- gas-phase reaction Ge(acac)2 + H2O → Ge(OH)(acac) + Hacac, acac: acetylacetonato: PBE0-D3(BJ) (remark: not checked against measurements) heat of reaction at 298 K (ΔH, negative if exothermic) -0.8 kJ mol⁻¹, entropy change of the reaction at 298 K and 1 bar 46 J/(mol K)
- zinc-blende GeSi (F-43m), Ga dopant on a Ge site, modeled as ordered, q = -1 defects at 1E20/cm³, no phonon scattering by electrons or holes: HSE06 (partly with r2SCAN force constants) + T-matrix and Boltzmann transport (remark: the same calculation in r2SCAN missed its lab check on dopants that give free carriers; the real, disordered material conducts heat much less well) κ_lat(200 K) 175 W m-1 K-1, κ_lat(400 K) 89.1 W m-1 K-1, κ_lat(600 K) 59.5 W m-1 K-1
- amorphous InGaZnO4 with 6.9 OH per nm², reaction O-H* + ZnEt2 → O-ZnEt* + C2H6 (first ligand exchange), 1.16 nm² cell: transition-state theory on HSE06-D3(BJ)//r2SCAN+rVV10 (remark: r2SCAN+rVV10 missed its lab check on barriers; one patch of a glass that a learned potential made) log10 k (s⁻¹) for barrier crossing from the adsorbed state, 100 °C 6.1, log10 k (s⁻¹) for barrier crossing from the adsorbed state, 200 °C 7.5, log10 k (s⁻¹) for barrier crossing from the adsorbed state, 300 °C 8.4, log10 k (s⁻¹) for barrier crossing from the adsorbed state, 400 °C 9.1
- gas-phase reaction Ru(C2H5)Cp(CO) + Si(OH)2(OSiH3)2 → RuH(OSi(OH)(OSiH3)2)(C2H5)Cp(CO), second reactant: a molecular model of a geminal silanol; surface modeled: silica: ωB97M-V//ωB97X-D3(BJ) (remark: not checked against measurements) Δ‡H at 298 K (singlet PES, referenced to separated reactants) 66.7 kJ mol⁻¹